1. clean wurtzite ZnO(10-10) surface, ligand transfer O* + NbCl5 → O-NbCl4* + Cl*, which hands Cl to a top Zn atom (originally bonded to 3 O), surface area of 1.34 nm² per cell: transition-state theory on r²SCAN+rVV10 (remark: not checked against measurements; a higher saddle may lie on the way) log10 of the rate constant of crossing the barrier in s⁻¹ (from the adsorbed state, 150 °C) 10.6, log10 of the rate constant of crossing the barrier in s⁻¹ (from the adsorbed state, 250 °C) 11.0, log10 of the rate constant of crossing the barrier in s⁻¹ (from the adsorbed state, 350 °C) 11.3
2. V_O near the a-HfO2/a-InGaZn4O7 interface, z = 1.8 Å into a-InGaZn4O7 (z = 0 at interface 1), bonding neighbors: 1 Ga, 1 In, 2 Zn: DFT-HSE06 (remark: one site in one model; one charge is only metastable; the glass itself may hold the carrier; not converged with the cell's size; a lower structure may be missing; this method missed its lab check; includes rebonding) mass-weighted displacement ΔQ between the charge states (+2/0) 14.2 amu^½ Å
3. thermal ALD of MoSi2 on Si-terminated tetragonal MoSi2(112) from MoF5, then SiH4, then H2, doses: 10 Pa for 2 s then 100 Pa for 10 s then 100 Pa for 10 s, with 5 s purges: a mean-field microkinetic model on RPBE//rev-vdW-DF2 (worse than guessing on published processes) (remark: this model missed its lab check; growth from the precursor alone may be false; saturation is unsure, as dense layers rebuild the surface; no growth of MoSi2; that may be false, as this functional puts deposition too far uphill; not yet steady) net Mo growth per cycle (200 °C) 0.00 atoms/nm², net Si growth per cycle (200 °C) -0.039 atoms/nm²
4. CuAl2 (copper dialuminide) in No. 140, H_i-O_i defect pair, structure: θ phase, supercell: 96 sites, pair distance: 2.90 Å, shared host neighbours: none, H coordination: 2 Al, O coordination: 4 Al: DFT-r2SCAN (remark: not checked against measurements) binding energy (positive if they attract) 0.114 eV
5. dissociation of gaseous C3F3 into CF2 and C2F, parent molecule: trifluoropropargyl radical: B2GP-PLYP-D3(BJ)//ωB97X-D3(BJ) (remark: not checked against measurements) bond dissociation energy at 0 K 4.11 eV
6. one Ti atom on free-standing monolayer 1T-ZrS2 with two S vacancies, one in each face and as close as they can be, at the transition state for passing through: r²SCAN+rVV10 (remark: the spin state depends on the k-mesh) Hirshfeld moment of Ti 1.57 μB, net spin moment 2 μB
7. single Cu adatom on W(110) with Au in a quarter of its top layer: transition-state theory on r²SCAN+rVV10 (remark: not checked against measurements; the added element's arrangement is assumed; the prefactor is assumed, and may be tenfold off) rate per path of exchange with a surface atom (25 °C) 29000 s⁻¹, rate per path of exchange with a surface atom (100 °C) 1.1e+06 s⁻¹, rate per path of exchange with a surface atom (250 °C) 6.9e+07 s⁻¹, rate per path of exchange with a surface atom (400 °C) 6.9e+08 s⁻¹
8. AlCl3 on the clean rutile SnO2(110) surface, not dissociated, surface concentration 0.78E14 cm-2: HSE06-D3//r²SCAN+rVV10 (remark: not checked against measurements; partly dissociated, with a bond stretched by over 18%; depends on the slab's thickness) adsorption energy (against half a free Al2Cl6 molecule) -2.87 eV